Computed values

r2SCAN meta-GGA gives VTiAc2S6 (P2_1/c) an energy above the ground-state hull of 0.0 meV per atom, an E_coh per atom of 5.43 eV/atom, a mass per unit volume of 5.60 g/cm^3 and a ΔE_f with SOC of -2.011 eV/atom.

r2SCAN meta-GGA predicts that the 193Ir Mössbauer resonance in Pt2IrLa6N (P2_1/c) has an Ir IS vs. Ir metal of 3.96 mm/s.